GGA-PBEsol predicts that MgZn2O3 [P63mc] has a C33 of 187.6 GPa, a C44 of 40.03 GPa, a Poisson's ratio (Hill) of 0.359, a speed of sound (longitudinal, polycrystalline) of 6.352 km s⁻¹, a polycrystalline transverse sound velocity of 2.981 km s⁻¹ and a θD from elastic constants of 438.6 K.